Calculated properties

Q: What does RPA@r2SCAN give for Cd2Pt3Si in R-3m?
A: The energy of formation is -0.51 eV per atom.

Q: What does r2SCAN+rVV10 give for rock-salt MgSe in Fm-3m?
A: The volume is 20.2 Å³ per atom.

Q: What does PBEsol give for In<sub>2</sub>AlAs<sub>2</sub>N in No. 44?
A: The volume is 21.0 Å³ per atom.

Q: What does HSE06 give for NaIrTe<sub>2</sub> in No. 194 (+1.5% biaxial strain in the (0001) plane)?
A: The theoretical band gap is 0.94 eV.